DFT results

When CaIr12B6 (R-3m) is calculated with DFT-r2SCAN, the minimum Ir–B interatomic distance is 2.22 Å and the minimum Ca–Ir interatomic distance is 3.32 Å.
We ran DFT-r2SCAN on Sc5TaRh6 (Cmmm) and found that its minimum Ta–Rh interatomic distance is 2.71 Å and its minimum Sc–Rh interatomic distance is 2.74 Å.
When NaBiCoF₆ (P-31c, #163) is calculated with r2SCAN+U, the minimum Co–F interatomic distance is 2.05 Å, the minimum Na–F interatomic distance is 2.24 Å and the minimum Bi–F interatomic distance is 2.28 Å.
When BaAg₃Sn₂ (C2/m, #12) is calculated with DFT-r2SCAN, the minimum Ag–Sn interatomic distance is 2.73 Å and the minimum Ba–Ag interatomic distance is 3.61 Å.
When K₆OSe₂ (P-3m1, #164) is calculated with r2SCAN+rVV10, the minimum K–O interatomic distance is 2.55 Å and the minimum K–Se interatomic distance is 3.35 Å.
We ran DFT-r2SCAN on Ag₂Au₃ (P-1, #2) and found that its nearest-neighbour spacing d(Ag–Ag) is 2.89 Å, its nearest-neighbour spacing d(Au–Au) is 2.89 Å and its minimum Ag–Au interatomic distance is 2.90 Å.
When Ba₂Sr₃Ag₄ (P2₁/c, #14) is calculated with DFT-r2SCAN, the nearest-neighbour spacing d(Ag–Ag) is 2.89 Å, the minimum Sr–Ag interatomic distance is 3.29 Å and the minimum Ba–Ag interatomic distance is 3.56 Å.
We ran DFT-r2SCAN on Ca2(SO4)(OH)2 (C2/c) and found that its minimum H–O interatomic distance is 0.97 Å, its minimum S–O interatomic distance is 1.47 Å and its minimum Ca–O interatomic distance is 2.31 Å.